{"compound": "wurtzite AlSb", "space_group": "P63mc", "method": "r²SCAN", "bulk modulus K [GPa]": 56, "expt.": "AlSb (F-43m): bulk modulus = 56 GPa"}